1. anatase hafnia (space group I4<sub>1</sub>/amd, No. 141), under biaxial strain of +1% in the (001) plane: GGA-PBEsol a 4.012 Å, cell parameter along the c axis 10.33 Å, crystallographic density D<sub>x</sub> 8.403 g/cm3, average nearest-neighbour interatomic distance 2.062 Å, shortest Hf nearest-neighbour distance 2.062 Å, longest Hf bond length in the first coordination shell 2.108 Å; vs experiment: unstrained HfO2 (phase not stated): density = 10.2 g/cm³
2. orthorhombic dicalcium ruthenate (Ca<sub>2</sub>RuO<sub>4</sub>) (space group Cmce, No. 64): r²SCAN a 12.52 Å, cell length b 5.287 Å, cell parameter along the c axis 5.289 Å, crystallographic density D<sub>x</sub> 4.654 g/cm3, average nearest-neighbour interatomic distance 2.069 Å, shortest O nearest-neighbour distance 1.934 Å
3. orthorhombic ReSnS<sub>2</sub>Te<sub>2</sub> (space group Imm2, No. 44), under biaxial strain of +1% in the (100) plane: r²SCAN a 6.897 Å, cell length b 8.573 Å, cell parameter along the c axis 11.55 Å, crystallographic density D<sub>x</sub> 6.071 g/cm3, average nearest-neighbour interatomic distance 2.537 Å, shortest Te nearest-neighbour distance 2.762 Å
4. trigonal VSnS<sub>4</sub> (space group P3m1, No. 156), under biaxial strain of +1% in the (0001) plane: PBE+D3(BJ) a 3.505 Å, cell parameter along the c axis 11.32 Å, crystallographic density D<sub>x</sub> 4.106 g/cm3, average nearest-neighbour interatomic distance 2.477 Å, shortest V nearest-neighbour distance 2.413 Å, longest V bond length in the first coordination shell 2.418 Å